{"compound": "a-GeS2", "system": "reaction S-S + H2O → S-OH + H-S of one molecule with one S-S bond, at one 2.06 Å bond picked for a low transition state, with the attacked S bonded to 1 S and 1 Ge, and the leaving S to 1 S and 1 Ge at an angle of 106° to the bond, at the transition state", "method": "r2SCAN+rVV10", "remark": "a learned potential made the glass; other bonds change too", "Bader charge of the attacked S [e]": -0.16, "Bader charge of the leaving S [e]": -0.75, "Bader charge of the molecule's O [e]": -1.23, "Bader charge of the transferred H [e]": 0.61}